DFT results

Task: estimate the harmonic transition-state theory on rev-vdW-DF2 result for the reaction CHCCHCHCC* + O* → CCCHCHCC* + OH* on the Mo(111) surface (remark: this method missed its lab check on barriers).
Answer: log10 of the forward rate constant in s⁻¹ (200 °C, per site at unit coverages) 0.3, log10 of the forward rate constant in s⁻¹ (300 °C, per site at unit coverages) 2.5, log10 of the forward rate constant in s⁻¹ (400 °C, per site at unit coverages) 4.1 and log10 of the backward rate constant in s⁻¹ (300 °C, per site at unit coverages) 5.6

Q: What does optB88-vdW//rev-vdW-DF2 give for the Zr* adlayer on Si-terminated ZrSi2(021) (cell axes c < a < b) (simulation cell of 0.92 nm² in the surface plane) (remark: not checked against measurements; the surface itself rearranges; at best metastable in rev-vdW-DF2; may be far too high, as forms that rebuild the surface were set aside)?
A: The mean formation energy per adsorbate (13.1 per nm², against Zr(s)) is 0.01 eV.

Q: What does r2SCAN with half a core hole give for an O atom (neighbours Ga at 1.88 Å (which has 4 O), Ga at 2.03 Å (5 O), In at 2.22 Å (5 O), In at 2.27 Å (5 O)) in amorphous InGaZnO4 of low density (4.75 g/cm³) (defect-free, quenched sample 3, 1 eV broadening, energy scale calibrated to ZnO's measured peak) (remark: such values missed their lab check; a learned potential made the glass)?
A: The onset of the O K-edge absorption (where the cross-section reaches 0.25 Mb) is 532.01 eV, the centroid of the O K-edge absorption (over 528 to 548 eV) is 539.19 eV, the peak energy of the O K-edge absorption (1st of 5 peaks) is 534.1 eV, the peak energy of the O K-edge absorption (2nd of 5 peaks) is 536.4 eV, the peak energy of the O K-edge absorption (3rd of 5 peaks) is 538.5 eV and the peak energy of the O K-edge absorption (4th of 5 peaks) is 540.4 eV.

Task: estimate the rev-vdW-DF2 with HSE06 band edges result for copper at an interstitial site (Cu_i) in ordered In0.75Al0.25As [P-43m, No. 215] (ordered compound, μ_i set to the pure elements) (remark: a lower state may be missing; not checked against measurements).
Answer: formation energy with Fermi level in mid gap 0.94 eV and most stable charge with Fermi level in mid gap 1 e

Task: estimate the RPBE on rescaled rev-vdW-DF2 geometries result for one Ti atom filling a single Si vacancy 2.1 Å beneath the Sc-terminated (010) facet of ScSi (axes c < a < b, Ti relaxes off the site) (remark: the same calculation in rev-vdW-DF2 missed its lab check on pure metals; a host atom moved far off its site; reference state: run without spin, though it may be magnetic).
Answer: segregation energy (from the like site 5.4 Å deep, negative if this site is favored) -0.23 eV

Task: estimate the transition-state theory on rev-vdW-DF2//r2SCAN+rVV10 result for the reaction Mo(NtBu)2(NMe2)* + H2 → MoH(NtBu)(NHtBu)(NMe2)* on amorphous SiO2 slab with a surface OH density of 4.1 nm⁻² after a single ligand exchange between (NtBu)2(NMe2)2Mo and O-H* giving O-Mo(NtBu)2(NMe2)* and Me2NH (in-plane cell area 1.45 nm², pressure of the gas 10 Pa) (remark: not checked against measurements; one patch of a glass that a learned potential made; the product can fall back, so it assumes a further step that takes 1 s; the slab has a lower form; with estimated vibrations).
Answer: log10 of the net rate per site in s⁻¹, ignoring competing reactions (150 °C) -16.4, log10 of the net rate per site in s⁻¹, ignoring competing reactions (250 °C) -15.4, log10 of the net rate per site in s⁻¹, ignoring competing reactions (350 °C) -14.8 and log10 of the net rate per site in s⁻¹, ignoring competing reactions (450 °C) -14.3

Task: estimate the r²SCAN result for a Zn atom (bonded to 4 O; 3.37 Å from the defect) at an O vacancy holding two H (charge +2; as one H on metal and a hydroxyl; the missing O was bonded to 2 In and 2 Zn; nearest metals Zn at 1.8 Å, In at 2.1 Å, In at 2.4 Å, Zn at 3.0 Å and Ga at 3.4 Å) in amorphous InGaZnO_x (In/Ga/Zn molar ratio 1/1/2) (remark: not checked against measurements; a learned potential made the glass; without the cell's charged background, about 0.2 eV higher per unit of positive charge; with the core hole its sign may differ).
Answer: initial-state Zn 1s binding-energy shift (relative to its element's mean in the defect-free film) -0.33 eV and initial-state Zn 1s binding-energy shift (relative to the same atom without the defect) 0.01 eV

Task: estimate the r2SCAN+rVV10 result for Ba-substituted polar orthorhombic ZrO2 with Ba on 6.25% of cation sites and 3.12% of the O sites vacant to compensate it ((001)-oriented film at -2% biaxial strain, single Zr30Ba2O62 special quasirandom structure).
Answer: volume per cation site 33.63 Å³, mean polar displacement of the anions from their fluorite sites 0.319 Å and mean in-plane stress (positive if tensile) -8.2 GPa

Task: estimate the optB88-vdW//rev-vdW-DF2 result for surface decomposition of TiBr2* to TiBr* + Br* on the Al termination of Al3Ti(110) (remark: the same calculation in rev-vdW-DF2 missed its lab check; the program warned about an electronic state).
Answer: activation barrier from the adsorbed reactant 0.72 eV

Task: estimate the ωB97M-V//ωB97X-D3(BJ) result for gaseous Zr(NEtMe)3⁻ (anion of: tris(ethylmethylamido)zirconium) (remark: more diffuse functions might bind the anion more).
Answer: ground-state spin multiplicity 1

Q: What does PBEsol on r2SCAN+rVV10 geometries give for the non-centrosymmetric Pca2_1 polymorph of bulk HfO2 (unstrained) (remark: not checked against measurements)?
A: The optical permittivity normal to (111) is 5.09.

Q: What does harmonic transition-state theory on RPBE//rev-vdW-DF2 give for the reaction SiI2OCH(CH3)2* → CH3CH(CH3)O* + SiI2* on Si-terminated C49-TiSi2(021) (axes a < c < b) (remark: an adsorbate has partly split)?
A: The log10 of the backward rate constant in s⁻¹ (300 °C, per site at unit coverages) is 5.7.

Task: estimate the PBE0-D3(BJ)//ωB97X-D3(BJ) result for the reactant complex of the gas-phase reaction Ru(C2H5)Cp(CO)2 + cyclo[OSiH2OSiH2OSiH2OSiH2] → Ru(OSiH2OSiH2OSiH2OSiH2CH2CH3)Cp(CO)2 (singlet; second reactant: a molecular model of a siloxane ring of four Si; surface modeled: silica) (remark: not checked against measurements).
Answer: enthalpy at 298 K relative to the separated reactants -26.3 kJ/mol

Task: estimate the ωB97M-V/SMD//B3LYP-D4 result for the aqueous cleavage of the Si-Si bond of Si(SiH3)(SnH3)(OH)-SiH3 (a cluster model of SiGeSn) by HF2⁻ (3 further explicit waters, etchant at 1 mol/L, associative path) (remark: this method missed its lab check; B3LYP-D4 and ωB97M-V disagree, so the saddle may be misplaced).
Answer: gas-phase electronic part of the Gibbs energy barrier at 25 °C -17.1 kJ/mol, continuum solvation part of the Gibbs energy barrier at 25 °C 50.2 kJ/mol, zero-point part of the Gibbs energy barrier at 25 °C 1.3 kJ/mol, thermal enthalpy part of the Gibbs energy barrier at 25 °C 4.1 kJ/mol and entropic (-TΔS) part of the Gibbs energy barrier at 25 °C 46.4 kJ/mol

Q: What does PBEsol give for Si randomly substituted for Ti in TiN [Fm-3m, No. 225] (24% of Ti sites, equivalent to 12.0 per 100 total lattice sites)?
A: The density is 5.26 g/cm³ and the volume change from the perfect crystal with as many sites (uncertain by 0.5 points or more) is -3.3 %.

Task: estimate the r²SCAN result for RuAl [Pm-3m] (in uniaxial strain normal to (110), lateral lattice held) (remark: run without spin, though a magnetic state lies lower at the highest stress).
Answer: distance between the Ru-Al neighbours that the load stretches most (at 15% tensile strain) 2.846 Å

Task: estimate the LAK on r2SCAN geometries result for an O atom (bonded to 2 In and 2 Zn; 3.35 Å from the defect) at interstitial H (charge -1; as H on metal; nearest metals Ga at 1.6 Å, Ga at 2.0 Å, Zn at 2.6 Å, Zn at 3.1 Å and In at 3.3 Å) in amorphous InGaZnO_x (In/Ga/Zn molar ratio 2/1/3) (remark: such values missed their lab check; a learned potential made the glass; usually not the lowest form at this charge).
Answer: quadrupole coupling C_Q of ¹⁷O -3.18 MHz

Q: What does r2SCAN+rVV10 give for CH on S's site in free-standing monolayer 2H-MoS2?
A: The most stable charge with Fermi level in mid gap is -1 e.

Task: estimate the transition-state theory on rev-vdW-DF2//r2SCAN+rVV10 result for methoxytrimethylsilane adsorbed on amorphous Si3N4 with 4.3 NH2 and 4.3 NH per nm² (1.16 nm² cell) (remark: not checked against measurements; one patch of a glass that a learned potential made; the slab has a lower form).
Answer: Arrhenius activation energy of molecular desorption (250 °C) 0.52 eV, log10 of the rate constant of molecular desorption in s⁻¹ (150 °C) 11.2 and log10 of the rate constant of molecular desorption in s⁻¹ (250 °C) 12.4

Task: estimate the optB88-vdW//rev-vdW-DF2 result for CH3CCH/NiAl(110) with mixed Al/Ni termination (remark: the same calculation in rev-vdW-DF2 missed its lab check).
Answer: adsorption energy (negative if bound) -1.94 eV and formation energy (against CH4(g) and H2(g)) 2.83 eV

Task: estimate the PBEsol on r2SCAN+rVV10 geometries result for a shorted capacitor of polar (Pca21) HfO2 (111) between V-ended VN(111) electrodes (6 cation planes thick, rock-salt VN strained to fit the film, abrupt single-domain model, polarization counted from cubic fluorite) (remark: the same calculation in r2SCAN+rVV10 missed its lab check; the electrode is strained by up to 7.3%; an electrode reconstructed; includes any change in the interface's bonding).
Answer: change in the electron barrier on polarization switching (pointing away from the electrode minus toward it) -0.15 eV

Task: estimate the ωB97M-V//ωB97X-D3(BJ) result for the breakup of the free negative ion SiCl3(NSi2H6)⁻ into SiCl2(NSi2H6)⁻ and Cl fragments (remark: not checked against measurements).
Answer: dissociation energy at 0 K 2.60 eV

Q: What does PBE0-D3(BJ) give for the gas-phase reaction AlH2(NHtBu) → AlH2(NH2) + Me2C=CH2 (remark: not checked against measurements)?
A: The reaction enthalpy at 298 K is 65.2 kJ/mol and the reaction entropy at 298 K and 1 bar is 172 J/(mol K).

Task: estimate the ωB97M-V//ωB97X-D3(BJ) result for gaseous SiOClBr (name: bromochlorooxosilicon).
Answer: vertical ionization energy 11.02 eV and adiabatic ionization energy 10.46 eV

Q: What does TASK give for H_i near the a-HfO2/a-InGaZnO4 interface (on the a-HfO2 side, 5.2 Å from interface 1, bonds: 1 O at charge +1, 2 Hf at charge -1) (remark: one site in one model; shallow levels aren't counted)?
A: The stable charge across the gap of amorphous InGaZnO4 is 1 e.

Task: estimate the scalar-relativistic Hartree-Fock result for an isolated pair of neutral Ti and Ir atoms (lowest electronic state found, relative to the separate atoms) (remark: not checked against measurements; lacks spin-orbit coupling, which matters here).
Answer: interaction energy (1.6 Å apart) 6.875 eV and interaction energy (1.8 Å apart) 2.941 eV

Q: What does ωB97M-V//ωB97X-D3(BJ) give for the gas-phase dissociation InF3(SMe2)⁺ (in loosely held pieces) → InF3 + Me2S⁺ (remark: not checked against measurements)?
A: The dissociation energy at 0 K is 0.49 eV.

Task: estimate the r²SCAN result for a free-standing 1.89 nm thick (111) film of Al3Sc [Pm-3m] (8 atomic layers, with 3.5 O atoms/nm² adsorbed in an ordered layer on the top face, 300 K, current along [10-1]) (remark: not checked against measurements).
Answer: ballistic conductance per width (Fermi level shifted by -0.2 eV) 9.74 G₀/nm, ballistic conductance per width (Fermi level shifted by -0.1 eV) 8.32 G₀/nm, ballistic conductance per width (Fermi level shifted by +0.1 eV) 7.65 G₀/nm and ballistic conductance per width (Fermi level shifted by +0.2 eV) 8.74 G₀/nm

Q: What does PBEsol give for Nd-substituted polar orthorhombic ZrO2 with Nd on 6.25% of cation sites and 1.56% of the O sites vacant to compensate it (Zr30Nd2O63 SQS (one configuration), (001) film, in-plane strain +2% biaxial, single domain, long axis labelled 1, polarization axis labelled 3 with its sense taken from the fluorite parent) (remark: not checked against measurements)?
A: The piezoelectric constant e33 is -2.14 C/m², the piezoelectric constant e31 is -2.75 C/m², the piezoelectric constant e32 is -2.10 C/m², the piezoelectric constant e15 is -0.57 C/m² and the piezoelectric constant e24 is 0.55 C/m².

Task: estimate the scalar-relativistic ωB97M-V result for an isolated system of one neutral gallium atom and one neutral technetium atom (lowest-energy state found, with respect to the isolated atoms) (remark: not checked against measurements).
Answer: interaction energy (2.2 Å apart) -1.217 eV

Q: What does transition-state theory on rev-vdW-DF2//r2SCAN+rVV10 give for the reaction SiH2(NEt2)2 → SiH(NEt2)2* + H* (SiH2(NEt2)2 = bis(diethylamino)silane) on Cu(111) (clean surface) (in-plane cell area 1.48 nm², pressure of the gas 10 Pa) (remark: this method missed its lab check on sticking probabilities)?
A: The Arrhenius activation energy of the reaction from the adsorbed state (250 °C) is 0.06 eV, the log10 of the rate constant of the reaction from the adsorbed state in s⁻¹ (250 °C) is 12.8, the log10 of the reverse rate constant in s⁻¹ (250 °C) is 9.7 and the log10 of the reaction probability per collision (250 °C) is 0.0.

Task: estimate the binary-encounter-Bethe (BEB) theory on Hartree-Fock orbitals with an ωB97M-V threshold result for gaseous GeFCl (name: chlorofluorogermylene) (remark: not checked against measurements).
Answer: electron-impact ionization rate coefficient (Maxwellian electrons, kT = 2 eV) 1.2e-16 m³/s, electron-impact ionization rate coefficient (Maxwellian electrons, kT = 3 eV) 1.1e-15 m³/s, electron-impact ionization rate coefficient (Maxwellian electrons, kT = 5 eV) 8.4e-15 m³/s and electron-impact ionization rate coefficient (Maxwellian electrons, kT = 10 eV) 4.6e-14 m³/s